DFT results

GGA-PBEsol gives Ba2MnO6Te in P4/mmm (P4/mmm ordering, 33% unlike pairs) a magnetization M of 0.35 Bohr magnetons per atom.